Sb2PoSe2 (R3m) | r²SCAN+rVV10 | m_e* (∥ ab) 0.19 m_0 | electron effective mass along [001] 0.40 m_0
ZrGeTeSe3 (Cmc21) | r²SCAN+rVV10 | effective electron mass in the a direction 0.39 m_0 | electron effective mass along [001] 0.47 m_0 | effective mass of electrons along the crystallographic b axis 0.92 m_0
strontium yttrium oxide (SrY2O4) (Cmcm) | r²SCAN | effective electron mass in the a direction 0.49 m_0 | effective mass of electrons along the crystallographic b axis 0.74 m_0 | electron effective mass along [001] 1.4 m_0
KNdP4O12 (P21) | r²SCAN | electron effective mass m* along a direction tilted 11° from the reciprocal axis a* 0.56 m_0 | effective mass of electrons along the crystallographic b axis 0.60 m_0 | effective electron mass at 11° to the c direction 0.62 m_0
BaLaAgTeSe2 (Cmcm) | r²SCAN+rVV10 | effective electron mass in the a direction 0.45 m_0 | electron effective mass along [001] 1.1 m_0 | effective mass of electrons along the crystallographic b axis 1.9 m_0
CePm2PN5 (I4/mcm) | r²SCAN | m_e* (∥ ab) 26 m_0 | electron effective mass along [001] 48 m_0
CsMgRuCl6 (cesium magnesium ruthenium chloride) (P312) | r²SCAN+rVV10 | m_e* (∥ ab) 22 m_0
Rb(HF)(H2PO4) (Pna21) | r²SCAN | effective mass of electrons along the crystallographic b axis 0.52 m_0 | effective electron mass in the a direction 0.52 m_0 | electron effective mass along [001] 0.55 m_0
Rb2Ca3Br8 (C2/m) | r²SCAN+rVV10 | effective mass of electrons along the crystallographic b axis 0.38 m_0 | electron mass transverse to that direction 0.45 m_0
NiSeO3·2H2O (P21/c) | r²SCAN+U | effective electron mass at 2° to the c direction 9.4 m_0 | electron effective mass m* along a direction tilted 2° from the reciprocal axis a* 25 m_0 | effective mass of electrons along the crystallographic b axis 44 m_0
low-temperature argyrodite Li6AsS5I | r²SCAN | electron effective mass m* along a direction tilted 5° from the reciprocal axis a* 0.36 m_0 | electron mass transverse to that direction 0.35 m_0
LiAgPuBr6 (P-31c) | r²SCAN+rVV10 | m_e* (∥ ab) 23 m_0 | electron effective mass along [001] 4.9 m_0
C14H13BrO4 (P-1) | r²SCAN+rVV10 | electron effective mass at 13° from the normal to the ac plane 4.4 m_0 | electron effective mass along a direction 13° from [100] 10 m_0 | m_e* (5° from c*) 36 m_0
Ba3B6O11(OH)2 (Pc) | r²SCAN | effective electron mass at 16° to the c direction 0.84 m_0 | electron effective mass m* along a direction tilted 16° from the reciprocal axis a* 0.99 m_0 | effective mass of electrons along the crystallographic b axis 1.1 m_0
K2BaHg2Se4 (potassium barium mercury selenide) (C2/m) | r²SCAN+rVV10 | effective mass of electrons along the crystallographic b axis 0.16 m_0 | m_e* (3° from c*) 0.21 m_0 | electron effective mass along a direction 3° from [100] 0.34 m_0
lanthanum fluoride sulfide (LaSF) (P-6m2) | r²SCAN | m_e* (∥ ab) 0.51 m_0 | electron effective mass along [001] 0.41 m_0